DFT results

amorphous oxide with a metal composition of In:Ga:Zn = 1:1:2, Zn atom (bonded to 4 O; 3.76 Å from the defect) at an O vacancy with one H 2.1 Å away (charge -1; as H on metal; the missing O was bonded to 2 Ga and 1 Zn; the metals nearest to the vacant site are Ga at 1.4 Å, Ga at 1.4 Å, Zn at 2.1 Å, In at 3.1 Å and Zn at 3.1 Å) by r²SCAN (remark: not checked against measurements; a learned potential made the glass; metals trap two of the electrons, and in HSE06 such forms are almost never as stable as charge +1; without the cell's charged background, about 0.2 eV higher per unit of positive charge; with the core hole its sign may differ) -> initial-state Zn 1s core-level binding energy shift relative to the Zn average in the defect-free film -0.39 eV, initial-state chemical shift of the Zn 1s XPS binding energy from the same atom's defect-free value -0.27 eV
amorphous HfO2 on amorphous Al2O3, O atom (bonded to 4 Al at 1.81 to 2.04 Å; 4.4 Å from the defect's centre; 4.1 Å into the amorphous Al2O3 from the interface) at an O vacancy (charge +2; 3.1 Å into the amorphous Al2O3 from the interface) in a stack by HSE (remark: one small model of the interface; atoms move off their sites; the defect has rebonded away from its first site) -> net charge on O from ground-state IAO population analysis -0.86 e
zinc blende InP, substitutional Ru impurity at the In site (RuIn), charge +1, atom: P with 1 Ru at 2.27 Å and 3 In at 2.63 Å, 2.3 Å from the defect by r²SCAN -> ground-state Bader charge of P -0.58 e, Bader charge difference Δq of P (defective minus pristine crystal) 0.24 e
the gas-phase protolysis GaF3 + HN(CH3)2 → Ga(N(CH3)2)F2 + HF by PW6B95-D3(BJ)//ωB97X-D3(BJ) -> molar reaction enthalpy ΔrH at T = 298 K 21.6 kJ/mol